Computed values

OFR2 run on Sr4As2ClBr in Imma (remark: doubtful: it includes the strain energy of another functional's geometry) finished: E_rel (reference: P2/m ordering, 46% unlike pairs) = 37.87 meV atom⁻¹